hexagonal CsHSrTe (P-6m2), element: Sr | PBEsol, harmonic | PBEsol rms displacement of Sr along one axis at 298 K: 0.132 Å